r2SCAN gives Dy$_2$Y$_2$Ir$_3$ intermetallic (I2$_1$3, no. 199) a volume of 22 Å³ per atom. r2SCAN predicts that the (11$\bar{2}$1) surface of ScFeGe (scandium iron germanide) (P$\bar{6}$2m, no. 189) has a surface energy of 1.6 J/m². r2SCAN gives FeCo$_3$Ge (iron cobalt germanide) (R3m, no. 160) a density of 8.82 g/cm³, an energy above competing phases of 79 meV/atom, a cohesive energy of 4.61 eV/atom and a states at Fermi level of 0.54 per eV per atom. r²SCAN+rVV10 gives Pt$_2$Zn$_3$Sn$_2$ intermetallic (P6$_3$/mmc, no. 194) a shear modulus of 43 GPa and a Young's modulus of 117 GPa. r2SCAN gives Pr$_2$HgO$_2$ (praseodymium mercury oxide) (I4/mmm, no. 139) a volume of 22 Å³ per atom. r2SCAN gives Ba$_3$As$_2$P(11$\bar{2}$0) surface (P$\bar{6}$2m, no. 189) (remark: may be polar) a surface energy of 0.7 J/m². anisotropic Eliashberg theory in r²SCAN predicts that Pd$_5$Si$_2$ (palladium silicide) (C2/c, no. 15) has a superconducting temperature by anisotropic Eliashberg theory in r2SCAN of 0.2 K. r²SCAN, from the elastic constants gives Y$_2$ScN$_3$ (yttrium scandium nitride) (P$\bar{3}$m1, no. 164) a longitudinal sound speed of a polycrystal of 8.15 km/s, a shear sound speed of a polycrystal of 4.98 km/s and a Debye temperature from the elastic constants of 686 K. r2SCAN gives the (10$\bar{1}$1) surface of Sr$_2$Rh$_3$Zn intermetallic (R$\bar{3}$m, no. 166) a work function of 2.4 eV. r2SCAN gives PbY$_3$N$_2$ (lead yttrium nitride) (P6$_3$/mmc, no. 194) a formation energy of -1.5 eV per atom. r2SCAN predicts that the (111) surface of Cs$_2$LiTbCl$_6$ (cesium lithium terbium chloride) (Fm$\bar{3}$m, no. 225) has a surface energy of 0.2 J/m². r²SCAN with independent particles and HSEsol's gap, where absorption reaches 1 per μm predicts that CdAlSbTe (Pmn21) (gap: own, wavelength: 589, thickness: 500) has a photon energy at which absorption reaches 1 per μm of 1.96 eV. r2SCAN predicts that the (111) surface of CdRh$_2$S$_4$ (cadmium rhodium sulfide) (Fd$\bar{3}$m, no. 227) has a surface energy of 1.1 J/m². HSE06 gives MgZnO2 (Pna21) a static dielectric constant of 7. Eliashberg theory (on r²SCAN's linear response, with PBEsol's spin-orbit correction) gives Pt$_3$Tl intermetallic (Pm$\bar{3}$m, no. 221) (spin-orbit: if heavy) a coherence length without defects in r2SCAN, with any correction for spin-orbit coupling of 309 nm and a product of λ and the phonons' mean square energy in r2SCAN, with any correction for spin-orbit coupling of 55 meV². Boltzmann equation in the hybrid HSE06 gives BaF7MgSc (No. 14) a share of the lattice thermal conductivity that is tunnelling between modes at 300 K by the Boltzmann equation in HSE06 of 45.00 %, a ratio of the best direction's lattice thermal conductivity to the worst's at 300 K by the Boltzmann equation in HSE06 of 1.30, a lattice thermal conductivity in its worst direction at 300 K by the Boltzmann equation in HSE06 of 1.10 W/(m K), a mean width of the phonons, as a share of their frequency, at 300 K by the Boltzmann equation in HSE06 of 4.40 % and a mean lattice thermal conductivity in HSE06 at 300 K of 1.3 W/(m K).